Crystal; Space group; System; Theory; Lattice parameter along the a axis [Å]; b-axis lattice constant [Å]; Lattice parameter c [Å]; Density [g/cc]; Average nearest-neighbor distance ⟨dNN⟩ [Å]; Shortest center-to-vertex distance in the N coordination polyhedron [Å]
HfSi2N4; Cc; 4 GPa; DFT-PBEsol; 6.155; 9.526; 5.654; 6.644; 1.755; 1.663